At the r2SCAN level, Fe₆PtNi [No. 123] (P4/mmm atomic arrangement with 33% mixed pairs) (remark: doubtful: it relaxed to a cell whose proportions differ from the given one's by over 8%) shows an electronic density of states near the Fermi level (within about 0.4 eV) of 0.705 states/eV per atom, a spin polarisation of the electronic states near the Fermi level of -62.80 % and a maximum atom-resolved spin moment of 3.028 μ_B. According to N12, Zn₂SnAs₃ [No. 8] (ordered Imm2 structure) has an electronic density of states near the Fermi level (within about 0.4 eV) of 0.419 states/eV per atom. At the HSE06 level, HfNb₂AlC₂ [No. 194] shows an electronic density of states near the Fermi level (within about 0.4 eV) of 0.236 states/eV per atom. According to HSE06, Pd₁₀SeS₇ [No. 1] (+1% axial strain in the [010] direction) has an electronic density of states near the Fermi level (within about 0.4 eV) of 0.319 states/eV per atom. At the PBEsol level, TiPdGe [No. 62] (+0.5% axial strain in the [001] direction) (remark: doubtful: the average over energy may be far from the value at the Fermi level itself, and can even change the other way) shows an electronic density of states near the Fermi level (within about 0.4 eV) of 0.473 states/eV per atom. According to optB88-vdW, TaW₂Mo₃ [No. 139] has an electronic density of states near the Fermi level (within about 0.4 eV) of 0.480 states/eV per atom. At the optB88-vdW level, Hf₄Zr₄Mo₃WIr₄ [No. 215] ((001)-plane biaxial strain: +3%) shows an electronic density of states near the Fermi level (within about 0.4 eV) of 0.812 states/eV per atom. At the r2SCAN level, C₄N₅S₃ [No. 2] shows an electronic density of states near the Fermi level (within about 0.4 eV) of 0.182 states/eV per atom. At the PBEsol+SOC level, CoAl2TeO8 [Cmmm] shows an electronic density of states near the Fermi level (within about 0.4 eV) of 0.193 states/eV per atom, a maximum atom-resolved spin moment of 0.602 μ_B and a largest absolute orbital contribution to an atom's magnetic moment of 0.006 μ_B. At the r2SCAN level, HfTi₃Se₈ [No. 12] (under 1.5 GPa pressure) shows an electronic density of states near the Fermi level (within about 0.4 eV) of 0.206 states/eV per atom. According to LDA, HfPd₉Sn₂ [No. 123] has an electronic density of states near the Fermi level (within about 0.4 eV) of 0.277 states/eV per atom. At the OFR2 level, InGaBi2 [Amm2] shows an electronic density of states near the Fermi level (within about 0.4 eV) of 0.128 states/eV per atom. At the optB88-vdW level, copper thiochromite [No. 141] ((001)-plane biaxial strain: -2%) shows an electronic density of states near the Fermi level (within about 0.4 eV) of 0.406 states/eV per atom, a spin polarisation of the electronic states near the Fermi level of 79.50 % and a maximum atom-resolved spin moment of 2.705 μ_B. At the SCAN+rVV10 level, HfV₂SnS₈ [No. 10] (spin-unpolarized) shows an electronic density of states near the Fermi level (within about 0.4 eV) of 0.613 states/eV per atom. At the r2SCAN level, AuCu₅Sn₆ [No. 164] shows an electronic density of states near the Fermi level (within about 0.4 eV) of 0.313 states/eV per atom. At the PBEsol level, Ca₃Mn₂N₄ [No. 12] (collinear AFM, moments changing sign from one (010) plane to the next) shows an electronic density of states near the Fermi level (within about 0.4 eV) of 0.502 states/eV per atom, a maximum atom-resolved spin moment of 0.679 μ_B and a total energy relative to the ferromagnetically initialized calculation of -1.11 meV per Mn atom. According to PBEsol, Pb₂Si₆C₇Ge [No. 160] (cell parameters taken from Sn₂Si₆C₇Ge) has an electronic density of states near the Fermi level (within about 0.4 eV) of 0.105 states/eV per atom. At the HSE06+D3(BJ) level, NbPtS2TeSe [P1] (P1 order with 80% unlike pairs) shows an electronic density of states near the Fermi level (within about 0.4 eV) of 0.362 states/eV per atom. At the HSE06 level, ScMo₂AlIn₃ [No. 8] shows an electronic density of states near the Fermi level (within about 0.4 eV) of 0.415 states/eV per atom. According to PBEsol, Ti2Ir3Ru3 [P-3m1] has an electronic density of states near the Fermi level (within about 0.4 eV) of 1.018 states/eV per atom, a Hill-averaged shear modulus GH of 120.3 GPa, a Hill Young's modulus EH of 316.8 GPa, an elastic modulus C11 of 463.1 GPa, an elastic modulus C12 of 229.3 GPa and an elastic modulus C13 of 188.2 GPa. According to PBEsol, Ni₃Cd [No. 139] (ferromagnetic order) has an electronic density of states near the Fermi level (within about 0.4 eV) of 1.311 states/eV per atom, a spin polarisation of the electronic states near the Fermi level of -33.95 % and a maximum atom-resolved spin moment of 0.344 μ_B. According to HSE06, Sr₂PtAuAl₁₂ [No. 139] has an electronic density of states near the Fermi level (within about 0.4 eV) of 0.213 states/eV per atom. According to MVS, Ta₂MoPd₉ [No. 123] ((001)-plane biaxial strain: +2.4%) has an electronic density of states near the Fermi level (within about 0.4 eV) of 0.671 states/eV per atom, a spin polarisation of the electronic states near the Fermi level of 38.54 % and a maximum atom-resolved spin moment of 2.761 μ_B. According to HSE06, MnFe8Co3Ni4 [P4mm] has an electronic density of states near the Fermi level (within about 0.4 eV) of 0.453 states/eV per atom, a spin polarisation of the electronic states near the Fermi level of -57.92 % and a maximum atom-resolved spin moment of 3.435 μ_B.